First-principles data

At the r²SCAN level, the (010) surface of MoPd2Si3 (Pmc21) (18.3 Å film) shows a mean distance to the nearest neighbour of 2.435 Å, a distance between the film's outermost nuclei of 16.98 Å and a shortest distance between two atoms of 2.374 Å.

At the HSE06 level, a Cd2ZnSe3(110) slab (Cmc2_1) (4.1 Å film) shows a mean distance to the nearest neighbour of 2.481 Å, a distance between the film's outermost nuclei of 3.384 Å and a shortest distance between two atoms of 2.384 Å.

At the r²SCAN level, the (001) surface of BaNiSb (P213) (3.4 Å film) shows a mean distance to the nearest neighbour of 2.568 Å, a distance between the film's outermost nuclei of 2.100 Å and a shortest distance between two atoms of 2.407 Å.

According to r²SCAN, a HfPdCu(110) slab (I4mm) (14.3 Å film) has a mean distance to the nearest neighbour of 2.702 Å, a distance between the film's outermost nuclei of 11.96 Å and a shortest distance between two atoms of 2.631 Å.

According to r²SCAN, a NiAs-type niobium(II) sulfide(10-10) slab (16.9 Å film) has a mean distance to the nearest neighbour of 2.463 Å, a distance between the film's outermost nuclei of 16.25 Å and a shortest distance between two atoms of 2.355 Å.

At the PBEsol level, a (001) film of ScZr2Fe (about 8 Å thick (on the ordered crystal's own axes), with Ru for the outermost Fe) shows a mean distance to the nearest neighbour of 2.487 Å, a height between the outermost atoms of 7.518 Å and a distance from a replaced site to the nearest atom of the rest of the film of 2.524 Å.

At the r²SCAN level, a Ti6Ga2O(111) slab (Fm-3m) (9.3 Å film) shows a mean distance to the nearest neighbour of 2.245 Å, a distance between the film's outermost nuclei of 7.275 Å and a shortest distance between two atoms of 2.057 Å.

At the r²SCAN level, a Ca2Ag3In2(100) slab (C2/m) (10.2 Å film) shows a mean distance to the nearest neighbour of 2.918 Å, a distance between the film's outermost nuclei of 8.483 Å and a shortest distance between two atoms of 2.781 Å.

At the r²SCAN level, a Nb4Pt(100) slab (C2/m) (13.2 Å film) shows a mean distance to the nearest neighbour of 2.719 Å, a distance between the film's outermost nuclei of 11.82 Å and a shortest distance between two atoms of 2.643 Å.

At the r²SCAN level, the (11-20) surface of TaNiSi (R-3m) (7.7 Å film) shows a mean distance to the nearest neighbour of 2.347 Å, a distance between the film's outermost nuclei of 5.812 Å and a shortest distance between two atoms of 2.307 Å.

At the r²SCAN level, an Au3SbBi2(100) slab (Cmcm) (20.4 Å film) shows a mean distance to the nearest neighbour of 2.857 Å, a distance between the film's outermost nuclei of 18.28 Å and a shortest distance between two atoms of 2.796 Å.

At the r2SCAN+rVV10 level, a 2D sheet of Sn2PtSe6 (P-31m) (2 layers) shows a mean distance to the nearest neighbour of 2.556 Å, a height between the outermost atoms of 9.120 Å and a mean spacing of the layers of 6.139 Å.

According to r²SCAN, a RbK5As2(11-20) slab (P3m1) (11.5 Å film) has a mean distance to the nearest neighbour of 3.335 Å, a distance between the film's outermost nuclei of 10.46 Å and a shortest distance between two atoms of 3.187 Å.

At the HSE06 level, a Zn5SSe2Te2(100) slab (I-4m2) (8.2 Å film) shows a mean distance to the nearest neighbour of 2.445 Å, a distance between the film's outermost nuclei of 6.949 Å and a shortest distance between two atoms of 2.297 Å.

According to PBEsol, the (001) surface of MoPt6Ni5 (Immm) (17.1 Å film) has a mean distance to the nearest neighbour of 2.581 Å, a distance between the film's outermost nuclei of 15.14 Å and a shortest distance between two atoms of 2.523 Å.

At the r²SCAN level, the (10-10) surface of Sc3Pt4In (R-3m) (4.0 Å film) shows a mean distance to the nearest neighbour of 2.621 Å, a distance between the film's outermost nuclei of 2.939 Å and a shortest distance between two atoms of 2.447 Å.

At the r²SCAN level, a NbCrN(101) slab (P4/nmm) (11.1 Å film) shows a mean distance to the nearest neighbour of 2.047 Å, a distance between the film's outermost nuclei of 10.31 Å and a shortest distance between two atoms of 1.921 Å.

According to PBEsol, a MnFe6Ge6(10-11) slab (P6/mmm) (7.5 Å film) has a mean distance to the nearest neighbour of 2.404 Å, a distance between the film's outermost nuclei of 6.352 Å and a shortest distance between two atoms of 2.265 Å.

According to PBEsol, a thin film exposing the (010) face of plumbic oxide (about 15 Å thick, with S for the outermost O) has a mean distance to the nearest neighbour of 2.182 Å, a height between the outermost atoms of 15.00 Å and a distance from a replaced site to the nearest atom of the rest of the film of 2.458 Å.

At the r²SCAN level, a NbRhNi(100) slab (Amm2) (5.8 Å film) shows a mean distance to the nearest neighbour of 2.555 Å, a distance between the film's outermost nuclei of 3.783 Å and a shortest distance between two atoms of 2.519 Å.

According to r²SCAN, the (110) surface of Mg5In4Al (P4/mmm) (8.9 Å film) has a mean distance to the nearest neighbour of 3.028 Å, a distance between the film's outermost nuclei of 7.304 Å and a shortest distance between two atoms of 2.815 Å.

At the r²SCAN level, the (100) surface of LaCo2AsN (Cmcm) (5.6 Å film) shows a mean distance to the nearest neighbour of 2.071 Å, a distance between the film's outermost nuclei of 3.919 Å and a shortest distance between two atoms of 1.746 Å.

At the HSE06+D3 level, a 2D sheet of InGeS3 (P-31m) (2 layers) shows a mean distance to the nearest neighbour of 2.307 Å, a height between the outermost atoms of 10.11 Å and a mean spacing of the layers of 6.748 Å.

According to r²SCAN, a NbVSb4(010) slab (Cm) (5.4 Å film) has a mean distance to the nearest neighbour of 2.694 Å, a distance between the film's outermost nuclei of 4.288 Å and a shortest distance between two atoms of 2.257 Å.

At the PBEsol level, a U4ReOsAl6(10-10) slab (P-3m1) (9.0 Å film) shows a mean distance to the nearest neighbour of 2.569 Å, a distance between the film's outermost nuclei of 7.507 Å and a shortest distance between two atoms of 2.503 Å.

According to PBEsol, a CaBi2O4(010) slab (Fdd2) (11.9 Å film) has a mean distance to the nearest neighbour of 2.155 Å, a distance between the film's outermost nuclei of 9.959 Å and a shortest distance between two atoms of 2.101 Å.

At the r²SCAN level, a Hf4GeC2P(11-20) slab (P-6m2) (8.3 Å film) shows a mean distance to the nearest neighbour of 2.317 Å, a distance between the film's outermost nuclei of 7.387 Å and a shortest distance between two atoms of 2.158 Å.

According to HSE06+D3, a 2D sheet of ScSbSe3 (P2_1/m) (1 layer) has a mean distance to the nearest neighbour of 2.668 Å, a height between the outermost atoms of 6.605 Å, a lattice constant a of 3.881 Å and a lattice constant b of 6.982 Å.

At the r²SCAN level, a Ni5Ge(110) slab (Cmme) (6.0 Å film) shows a mean distance to the nearest neighbour of 2.438 Å, a distance between the film's outermost nuclei of 4.218 Å and a shortest distance between two atoms of 2.425 Å.

At the r²SCAN level, the (110) surface of TaNbMoMn (F-43m) (8.8 Å film) shows a mean distance to the nearest neighbour of 2.611 Å, a distance between the film's outermost nuclei of 6.677 Å and a shortest distance between two atoms of 2.535 Å.

According to r²SCAN, a ullmannite-type IrBiTe(001) slab (9.8 Å film) has a mean distance to the nearest neighbour of 2.624 Å, a distance between the film's outermost nuclei of 8.262 Å and a shortest distance between two atoms of 2.521 Å.

According to r²SCAN, a Pd3Ni4(11-20) slab (R3m) (5.2 Å film) has a mean distance to the nearest neighbour of 2.450 Å, a distance between the film's outermost nuclei of 4.202 Å and a shortest distance between two atoms of 2.336 Å.